First-principles data

DFT-PBE run on TaW2 (space group Fmmm), -1.2% biaxial strain in the (001) plane finished: calculated band gap = 0.00 eV
DFT (LDA) run on MnSe (manganese selenide) (space group #194) (remark: not the ground state) finished: density = 7.219 g/cm³, mean distance to the nearest neighbour = 2.490 Å, lattice constant a = 3.591 Å, lattice constant c = 5.517 Å, mean distance from the Se site to its 6 nearest neighbours = 2.490 Å; vs observed: MnSe (cubic, Fm-3m): density 5.59 g/cm³ (288 K)
DFT (r2SCAN) run on ErNi4Ag (space group #216), -1% biaxial strain in the (001) plane finished: volume = 13.6 Å³/atom
PBE+U run on GdVO4 (space group I41/amd) finished: formation energy = -3.17 eV/atom
SevenNet-l3i5 (machine-learned potential) run on YTaO4 (yttrium tantalate) (space group #115) finished: lowest optical phonon at the zone centre (negative if imaginary) = -172.3 cm⁻¹
DFT-PBE run on Co8Si3Ge (space group #6), +1% biaxial strain in the (001) plane finished: net magnetic moment = 0.29 μB/atom
DFT-PBEsol run on Zr3HfS8 (space group #115) finished: lowest optical phonon at the zone centre (negative if imaginary) = -59.60 cm⁻¹
DFT-PBEsol run on Cs2CoSe2 (space group Ibam), -0.8% biaxial strain in the (100) plane (remark: not the ground state) finished: longest distance from Co to its first shell of neighbours = 2.399 Å, strain normal to the (100) plane = 1.028 %
MACE-MPA-0 (machine-learned potential) run on SrCaHf2O6 (space group #225) finished: bulk modulus = 167 GPa
DFT-PBE run on Zr2SnPtS8 (space group #12), C2/m order with 67% unlike pairs finished: volume = 23.3 Å³/atom
DFT-PBEsol run on TaNbAs2 (space group #166) finished: volume = 17.7 Å³/atom
DFT-PBEsol run on LiFe2ZnAs2 (space group #51), +1% biaxial strain in the (001) plane finished: density of states within about 0.4 eV of the Fermi level = 0.569 states/eV per atom, energy relative to the unstrained cell = 1.283 meV/atom, mean in-plane stress, positive in tension = 1.852 GPa
DFT (LDA) run on Hg6Si2O7 (space group C2/m) finished: hole mass (harmonic mean over directions) = 0.737 m_e
DFT-PBEsol run on Ga3AlO6 (space group #146), +2.4% uniaxial strain along [11-20] finished: lattice constant a = 4.947 Å, lattice constant c = 13.28 Å, density = 5.789 g/cm³, mean distance to the nearest neighbour = 1.909 Å, shortest distance from O to its first shell of neighbours = 1.878 Å, longest distance from O to its first shell of neighbours = 2.133 Å
PBE0 run on TiSnO4 (space group #119) finished: calculated smallest direct gap = 4.946 eV
PBE+D3(BJ) run on Tl2Ga2Se3Te (space group P3m1) finished: density = 6.651 g/cm³, mean distance to the nearest neighbour = 2.636 Å, lattice constant a = 4.028 Å, lattice constant c = 16.22 Å, mean distance from the Tl site to its 4 nearest neighbours = 2.696 Å
DFT-PBEsol run on Li2AgSn (space group #225) (remark: without LO-TO splitting) finished: highest zone-center phonon frequency = 356 cm-1
DFT-PBEsol run on Al2PAs (space group R3m) finished: volume = 21.7 Å³/atom
MACE-MPA-0 (machine-learned potential) run on Mn6AuAlC2 (space group P4/mmm) (remark: without LO-TO splitting) finished: highest zone-center phonon frequency = 604 cm-1
DFT-PBEsol run on Pb2ZrTiO6 (PZT 50/50) (space group #123), at 7.5 GPa finished: calculated band gap = 1.58 eV
DFT-PBE run on WGeSiO6 (space group P2) finished: density = 4.266 g/cm³, mean distance to the nearest neighbour = 1.705 Å, lattice constant a = 4.688 Å, lattice constant b = 6.453 Å, lattice constant c = 5.339 Å, β of the conventional cell = 113.5 °
SevenNet-0 (machine-learned potential) run on Sr2RuNbO6 (space group #12) (remark: without LO-TO splitting) finished: highest zone-center phonon frequency = 708 cm-1
GFN1-xTB (tight binding) run on 14H-SiC (space group P3m1), -3.6% biaxial strain in the (0001) plane finished: calculated smallest direct gap = 2.782 eV; vs observed: unstrained SiC (3C, F-43m): smallest direct gap 6.0 eV (298 K)
LAK run on Ti6CN5 (space group #10) finished: density of states within about 0.4 eV of the Fermi level = 0.377 states/eV per atom